DFT results

ωB97X-D3(BJ) predicts that the post-reaction complex for the gas-phase ligand metathesis Nb(CH₃)₃Cl₂ + BH₃ → NbH(CH₃)₂Cl₂ + BH₂CH₃ (singlet) has a Nb-H Mayer bond order (longer additional bond between the two reactants) of 0.24 and a total Hirshfeld charge on the first reactant's atoms of 0.10 e.